First-principles data

orthorhombic Ti-Mn-Au compound Ti3MnAu8 in No. 71 / MACE-MPA-0 (machine-learned potential) / formation energy -0.4 eV/atom